| Formula | System | Theory | Remark | Stable charge state with the Fermi level at the VBM of monoclinic HfO2 [e] | Most stable charge state with the Fermi level at the conduction-band minimum of monoclinic HfO2 [e] |
|---|---|---|---|---|---|
| Ti on Hf's site near the interface of monoclinic HfO2(001) on amorphous SiO2 | 0.8 Å into monoclinic HfO2 from interface 2, site bonded to 7 O | HISS | one site in one model; shallow levels aren't counted | 0.00 | -1 |